Simulation summary

DD-PBE0 predicts that O_i in a-In-Ga-Zn-O (In:Ga:Zn = 5:1:6) (at a site where it rests at charge 0 as a peroxide ion, with O bonded to Zn at 2.00 Å, In at 2.18 Å, and O bonded to Zn at 2.05 Å, In at 2.20 Å, In at 2.34 Å, Fermi level at the conduction band minimum, against ½O2) (remark: a learned potential made the glass; not checked against measurements, and a related check on crystals missed; one site in one model) has a formation energy of the defect in the 0 charge state of 1.09 eV.
rev-vdW-DF2 gives CH$_{2}$C(C)CC on the (0001) surface of ruthenium (remark: this method missed its lab check) an energy of formation from CH$_{4}$(g) and H$_{2}$(g) of 5.75 eV.
HSE06 (relaxed in HSE06) gives F_i in a-In-Ga-Zn-O (In:Ga:Zn = 4:1:1) (site where it relaxes to a fluoride ion in the -1 charge state, F coordinated to two In (2.16, 2.27 Å) and one Zn (2.41 Å), Fermi level at the CBM, referenced to ½F$_{2}$) (remark: a learned potential made the glass; not checked against measurements; one site in one model) a formation energy of the defect in the -1 charge state of -3.18 eV.
RPBE//rev-vdW-DF2 gives Co(0001) with adsorbed cyclo-C(CH$_{2}$CH$_{3}$)(O)CHCHCHCH (remark: the same calculation in rev-vdW-DF2 missed its lab check) a formation energy (gas-phase references: CH$_{4}$, H$_{2}$O, H$_{2}$) of 9.05 eV.
RPBE//rev-vdW-DF2 gives OH adsorbed on Rh(111) precovered with 9.9 O per nm² (1.01 nm² cell) (remark: the same calculation in rev-vdW-DF2 missed its lab check on clean surfaces; the layer rearranges into a higher form than its reference, and a lower one may exist; the search may have missed a lower arrangement of the layer) an energy of formation from H$_{2}$O(g) and H$_{2}$(g) of 1.42 eV and an E$_{ads}$ − E$_{ads}$(clean surface), positive if weaker of 0.88 eV.
optB88-vdW//rev-vdW-DF2 predicts that CH$_{2}$CCH on Si-terminated NiSi$_{2}$(111) (remark: the same calculation in rev-vdW-DF2 missed its lab check) has an energy of formation from CH$_{4}$(g) and H$_{2}$(g) of 3.66 eV.
r2SCAN+rVV10//rev-vdW-DF2 predicts that CH3C adsorbed on Co/Si-terminated CoSi2(110) (remark: the same calculation in rev-vdW-DF2 missed its lab check) has an energy of formation from CH$_{4}$(g) and H$_{2}$(g) of 1.64 eV.
r2SCAN+rVV10//rev-vdW-DF2 predicts that CHNH2 adsorbed on Mo/N-terminated β-Mo2N(001) (remark: the same calculation in rev-vdW-DF2 missed its lab check) has a formation energy (gas-phase references: CH$_{4}$, NH$_{3}$, H$_{2}$) of 0.59 eV.
optB88-vdW//rev-vdW-DF2 gives Al/Ni-terminated NiAl(110) with adsorbed cyclo-C(CCH$_{3}$)CHCHCHCH (remark: the same calculation in rev-vdW-DF2 missed its lab check) an energy of formation from CH$_{4}$(g) and H$_{2}$(g) of 7.79 eV.
HSE06 (relaxed in HSE06) gives an interstitial O2 molecule in amorphous In-Ga-Zn oxide (In:Ga:Zn = 1:2:1) (at a site beside a void where it rests at charge 0 as a triplet O2 molecule, with O bonded to no metal, and O bonded to no metal, Fermi level at the conduction band minimum, against O2 gas) (remark: a learned potential made the glass; not checked against measurements, and a related check on crystals missed; without dispersion; one site in one model) a formation energy of the defect in the 0 charge state of 1.03 eV, a formation energy of the defect in the -1 charge state of 0.22 eV and a formation energy of the defect in the -2 charge state of -0.22 eV.
DD-PBE0 gives F on O's site in amorphous In-Ga oxide (In:Ga = 2:1) (at an O site originally bonded to Ga at 1.90 Å, In at 2.03 Å, In at 2.18 Å, Fermi level at the conduction band minimum, against ½F2 and ½O2) (remark: a learned potential made the glass; not checked against measurements; one site in one model) a formation energy of the defect in the +1 charge state of -1.08 eV.
r2SCAN+rVV10//rev-vdW-DF2 predicts that N(CH$_{3}$)$_{2}$ adspecies on the Si termination of tetragonal MoSi$_{2}$(112) (remark: the same calculation in rev-vdW-DF2 missed its lab check) has a formation energy (gas-phase references: CH$_{4}$, NH$_{3}$, H$_{2}$) of 0.79 eV.
r2SCAN+rVV10//rev-vdW-DF2 predicts that CHCHCHCCHCHO on the (111) surface of iridium (remark: the same calculation in rev-vdW-DF2 missed its lab check) has a formation energy (gas-phase references: CH$_{4}$, H$_{2}$O, H$_{2}$) of 6.03 eV.
optB88-vdW//rev-vdW-DF2 gives CHC(CF$_{3}$)O on the (111) surface of copper (remark: the same calculation in rev-vdW-DF2 missed its lab check) an E$_{form}$ using CH$_{4}$, H$_{2}$O, HF and H$_{2}$ gases as references of 5.45 eV.
optB88-vdW//rev-vdW-DF2 gives cyclo[C(CH2CH3)(O)CHCHCHCHCH] adsorbed on Mo(110) (remark: the same calculation in rev-vdW-DF2 missed its lab check) a formation energy (gas-phase references: CH$_{4}$, H$_{2}$O, H$_{2}$) of 4.88 eV.
rev-vdW-DF2 gives SiBr$_{2}$Cl adspecies on the Si termination of C54 TiSi$_{2}$(111) (remark: this method missed its lab check) an E$_{form}$ using HCl, SiH$_{4}$, HBr and H$_{2}$ gases as references of -3.34 eV.
HSE06 (relaxed in HSE06) predicts that F_O in amorphous In-Zn oxide (In:Zn = 2:1) (averaged across sites, E$_{F}$ at the CBM, relative to half the F$_{2}$ and half the O$_{2}$ energies) (remark: a learned potential made the glass; not checked against measurements; some sites trap no further electrons) has a formation energy of the defect in the +1 charge state of -1.55 eV.
rev-vdW-DF2 gives Ta(CO)2 adsorbed on Si-terminated TaSi2(10-12) (remark: this method missed its lab check) a formation energy relative to Ta(s), CH$_{4}$(g), H$_{2}$O(g) and H$_{2}$(g) of 2.82 eV.
rev-vdW-DF2 predicts that adsorbed Ti(CH$_{3}$CH(CH$_{3}$)O) fragment on the Al-terminated (110) facet of Al$_{3}$Ti (remark: this method missed its lab check) has a formation energy relative to Ti(s), CH$_{4}$(g), H$_{2}$O(g) and H$_{2}$(g) of 0.72 eV.
HISS gives an O vacancy near the interface of m-HfO$_{2}$(001) on a-SiO$_{2}$ (0.2 Å into the monoclinic HfO2 from interface 1, at a site bonded to 2 Hf + 1 Si, Fermi level at the VBM of monoclinic HfO2, against O2 molecules) (remark: one site in one model; not checked against measurements) a formation energy, charge state +1 of 2.64 eV, a formation energy, charge state 0 of 5.94 eV, a formation energy, charge state -1 of 11.96 eV and a formation energy, charge state -2 of 18.25 eV.
r2SCAN gives O at an interstitial site in amorphous In-Ga oxide (In:Ga = 1:5 at. ratio) (site average, E$_{F}$ at the conduction-band edge, referenced to ½O$_{2}$) (remark: a learned potential made the glass; not checked against measurements, and a related check on crystals missed) a formation energy of the defect in the 0 charge state of 0.89 eV and a formation energy of the defect in the -2 charge state of -1.45 eV.
RPBE//rev-vdW-DF2 gives CH$_{3}$NC(CH$_{3}$)NC on the (111) surface of nickel (remark: the same calculation in rev-vdW-DF2 missed its lab check) a formation energy (gas-phase references: CH$_{4}$, NH$_{3}$, H$_{2}$) of 6.04 eV.
HSE06 (relaxed in HSE06) gives an interstitial N2 molecule in amorphous In-Ga-Zn oxide (In:Ga:Zn = 2:2:1) (at a site beside a void where it rests at charge 0 as an N2 molecule, with N bonded to no metal, and N bonded to no metal, Fermi level at the conduction band minimum, against N2 gas) (remark: a learned potential made the glass; not checked against measurements; without dispersion; one site in one model) a formation energy of the defect in the 0 charge state of 0.34 eV.
rev-vdW-DF2 gives RhHF$_{5}$ adsorbed on RhAl(110) exposing both Al and Rh atoms (remark: this method missed its lab check; the surface itself rearranges; some starts fell apart, so it may be short-lived) a ΔE$_{f}$ (vs. Rh(s), HF(g), H$_{2}$(g)) of 0.60 eV.